MS2 predicts that Rb2NaRhCl6 (rubidium sodium rhodium chloride) (P-3m1, #164) (remark: doubtful: it includes the strain energy of another functional's geometry) has a formation energy of -1.58 eV/atom.
r2SCAN meta-GGA gives neutral Zn on the Te site (Zn_Te) (site 6 of 7) in HgZn6Te7 (mercury zinc telluride) (P1, #1) (28-atom supercell, elemental reference states) a formation energy of 3.71 eV.
r2SCAN meta-GGA gives a Cr dopant on a Sn site (Cr_Sn) in Ag2CdSnSSe3 (Cm, #8) (1 of 4 replaced) a lattice constant a of 8.300 Å, a lattice constant b of 8.406 Å, a lattice constant c of 7.340 Å, a mean distance from the doped site to its 4 nearest neighbours of 2.321 Å and a change in volume per atom of -2.176 %.
HSE06 hybrid DFT gives a Bi dopant on a Sn site (Bi_Sn) in Pt9ZnSn2 intermetallic (P4/mmm, #123) (1 of 8 replaced) a density of states within about 0.4 eV of the Fermi level of 0.406 states/eV per atom.
HSE06 hybrid DFT gives the (010) surface of Bi2Te2Se (P21/m) (8.7 Å film) a mean distance to the nearest neighbour of 2.806 Å, a distance between the film's outermost nuclei of 8.800 Å and a shortest distance between two atoms of 2.651 Å.
BEEF-vdW gives a neutral Cu interstitial in NbWSi3C5 (P3m1) (40-atom cell, from the pure elements) (remark: doubtful: it includes the strain energy of another functional's geometry) a formation energy of 0.58 eV.
HSE06 hybrid DFT predicts that the (010) surface of Pd5Se4 (palladium selenide) (P21/c, #14) (9.2 Å thin film) has a density of states within about 0.2 eV of the Fermi level of 0.380 states/eV per atom.
r2SCAN meta-GGA gives an atomically thin sheet of InGa3Te2Se2 (Cm, #8) (1-layer) (remark: doubtful) an ionization energy of 5.51 eV.
DFT (PBEsol) gives the (110) surface of La4Sc (I4/mmm) (10.2 Å film) a density of states within about 0.2 eV of the Fermi level of 1.872 states/eV per atom.
r2SCAN+rVV10 gives Sc2Nb2Fe2Si3Ge (Cm) a density of states within about 0.4 eV of the Fermi level of 0.707 states/eV per atom and an energy of mixing from ScNbFeSi2 and ScNbFeGe2 in the C2/m structure of 32.69 meV/atom.
r2SCAN meta-GGA gives Ti3N (R-3c) a formation energy of -1.08 eV/atom.
r2SCAN meta-GGA gives the (010) surface of HfPtSi2 (hafnium platinum silicide) (Pmn21, #31) (5.7 Å thin film) (remark: doubtful) a density of states within about 0.2 eV of the Fermi level of 0.355 states/eV per atom.